Compound; Space group; Case; measured; Method; Remark; Result
CdAs2; Pna21; -; -; r2SCAN; -; volume 27.5 A^3/atom
Ce₂N₂Cl₅; Cmmm; -; -; HSE06; -; density of states N(E) averaged over approximately EF ± 0.2 eV 0.743 states/eV per atom
VMnFeIn; F-43m; -; -; PBEsol; doubtful; magnetization M 0.24 μB per atom
ordered Mg₀.₅Cd₀.₅O; P4/nmm; -; -; PBEsol; -; "VRH shear modulus G 65.88 GPa; E_VRH 171.9 GPa; single-crystal elastic constant C11 248.6 GPa; single-crystal elastic constant C12 94.82 GPa; single-crystal elastic constant C13 102.8 GPa"
InBiSe₂; R3m; -; -; TASK; -; computed minimum direct band gap 0.788 eV
Mn₅Ru; Amm2; -; -; SevenNet-0 (machine-learned potential); -; formation enthalpy -0.04 eV atom⁻¹
Sr₄PBiSe; I4mm; -; -; revTPSS; -; volume 37.5 A^3/atom
C6H4Br2S; P21/c; -; -; RS-DDH; -; computed minimum direct band gap 4.627 eV
selenium; P4₂/mnm; under an applied pressure of 4 GPa; Se (hexagonal tellurium structure) at ambient pressure: band gap 1.8 eV (298 K); M06-SX; -; computed band gap 0.00 eV
Ba₃In₂O₆; I4/mmm; +1.5% axial strain along [100] at fixed cross-section; -; optB88-vdW; -; orientationally averaged effective hole mass (harmonic average) 1.364 m_e
CsPrCdSe3; Cmcm; -3% biaxial strain in the (001) plane; -; PBEsol; doubtful; energy difference ΔE with respect to the unstrained lattice 10.14 meV per atom
K₃Na₂AuO₂Te; P-4m2; under biaxial strain of +2% in the (001) plane; -; HLE17; -; orientationally averaged effective hole mass (harmonic average) 1.617 m_e
HfZrO4; Pm; -; -; QSGW; -; computed minimum direct band gap 6.584 eV
AgInS₂O₈; C2/m; -; -; r2SCAN; -; "strong-absorption onset (α = 10 μm⁻¹) 5.987 eV; reflectance R at λ = 589 nm 6.797 %; index of refraction n for 589 nm light 1.705; 589 nm extinction coefficient 0.000; index of refraction n for 193 nm light 1.947; 193 nm extinction coefficient 0.202"
Ti6W5Al; Immm; +1.5% uniaxial strain along [100]; -; r2SCAN; -; volume 16.1 A^3/atom
Mg₃HfTi₂Ag₆; Cmmm; -; -; SCAN; -; magnetization M 0.25 μB per atom
BaScAgSe₃; P2₁/m; -; -; PBEsol; -; orientationally averaged effective hole mass (harmonic average) 0.404 m_e
Nb4Ni3Rh; Pmmm; -; -; PET-OMat-S (machine-learned potential); without LO-TO splitting; highest-frequency Γ mode without LO–TO splitting 260 cm^-1
BaSb₄O₆; P4/mmm; -; -; LDA; -; volume 15.6 A^3/atom
CoPdNi₅; Imm2; -; -; PBEsol; -; "density of states N(E) averaged over approximately EF ± 0.2 eV 1.391 states/eV per atom; spin polarisation in the vicinity of the Fermi level -77.74 %; highest spin magnetic moment among all atomic sites 1.800 Bohr magnetons"
Zr3PO; R-3; -; -; revTPSS; -; density of states N(E) averaged over approximately EF ± 0.2 eV 0.416 states/eV per atom
NbMo₃SSe₇; P3m1; under biaxial strain of -1.6% in the (0001) plane; -; HSE06; -; density of states N(E) averaged over approximately EF ± 0.4 eV 0.180 states/eV per atom
CoNiAu₂Sn₈; Fmmm; -; -; r2SCAN; -; density of states N(E) averaged over approximately EF ± 0.4 eV 0.449 states/eV per atom
Ni₃Cu₇; Cm; -; -; PET-OMat-S (machine-learned potential); without LO-TO splitting; highest-frequency Γ mode without LO–TO splitting 268 cm^-1